Sr5CaCu12Si6Se24 (space group C2) was studied in r²SCANh, where its magnetic moment per atom equals 0.0 Bohr magnetons per atom.